Simulation summary

BeCu2SiTeSe3 (P1, triclinic), 50% unlike-species pairs, P1 ordering by DFT (PBEsol) -> volume 20.9 Å³ per atom
WCo7 (I4/mmm, tetragonal) by PET-OMat-S (machine-learned potential) -> volume 11.3 Å³ per atom
CuCd2GaTe4 (I-42m, tetragonal) by GAM -> volume 34.3 Å³ per atom
Sc4TeSe5 (C2, monoclinic), +1.2% uniaxial deformation along [100] by PET-OMat-S (machine-learned potential) -> volume 25.7 Å³ per atom
GaIn3AlN5 (Imm2, orthorhombic) by SevenNet-l3i5 (machine-learned potential) -> volume 14.0 Å³ per atom
SnSiO3 (P2/c, monoclinic) by SevenNet-0 (machine-learned potential) -> volume 15.5 Å³ per atom
TaTi3 (I4/mmm, tetragonal) by DFT (PBEsol) -> volume 16.9 Å³ per atom
Zr3Ni4Ge2Si2 (Immm, orthorhombic), +1% (010) biaxial strain by HISS -> volume 14.5 Å³ per atom
In3Ga2AlP6 (Pm, monoclinic) by DFT (PBEsol) -> volume 22.7 Å³ per atom
In3BAs4 (R-3m, rhombohedral), at p = 6 GPa by DFT (PBEsol) -> volume 18.6 Å³ per atom
Ba3SrGe2O6 (P-3m1, trigonal) by PET-OMat-S (machine-learned potential) -> volume 19.3 Å³ per atom
IrCu12Ga3 (P4/mmm, tetragonal) by DFT (PBEsol) -> volume 12.1 Å³ per atom